First-principles data

crystal & space group & functional & result \\
\hline
triclinic La5Al3Ti3O18 & No. 2 & HSE & heat of formation -3.42 eV atom⁻¹ \\
rhombohedral Zr9C6As4(01-12) & No. 166 & r²SCAN & WF 4.08 eV \\
orthorhombic LuOs2SiC & No. 63 & r²SCAN & magnetization M 0.00 Bohr magnetons per atom \\
monoclinic TeSe5(201) & No. 5 & r²SCAN+rVV10 & surface energy per unit area 0.24 J m⁻² \\
hexagonal Zr5In2B8 & No. 187 & GGA-PBEsol & crystal density 6.76 g/cc; E_hull (compound itself excluded from the hull) 38 meV/atom; electronic density of states at the Fermi level N(EF) 0.31 per eV per atom \\
Mg2Ti3Pt23 & P4/mmm & r²SCAN & heat of formation -0.61 eV atom⁻¹ \\
tetragonal Bi2SCl4 & No. 140 & r²SCAN+D4 & compression modulus 18 GPa \\
orthorhombic SrHo2Te4 & No. 62 & r²SCAN+rVV10 & crystal density 6.56 g/cc; E_hull (compound itself excluded from the hull) -3 meV/atom \\
rhombohedral Li2Hf3N4(0001) & No. 166 & r²SCAN & WF 2.80 eV \\
monoclinic Ni3PdSi4 & No. 11 & r²SCAN & magnetization M 0.00 Bohr magnetons per atom \\
Li2Al2SeS3 & C2 & r²SCAN & G-modulus 23 GPa; Young modulus 60 GPa \\
monoclinic Mg5Ag9(010) & No. 8 & r²SCAN & surface energy per unit area 1.01 J m⁻² \\